GGA-PBE run on Ta₃Si₅Ge [C2, monoclinic] (remark: doubtful: it includes the strain energy of another functional's geometry) finished: ΔE_mix vs. P6222 TaSi₂ and P6222 TaGe₂ = 13.08 meV/atom
r²SCAN run on Ta₃SiGe₅ [C2, monoclinic] (remark: doubtful: it includes the strain energy of another functional's geometry) finished: ΔE_mix vs. P6222 TaSi₂ and P6222 TaGe₂ = 12.64 meV/atom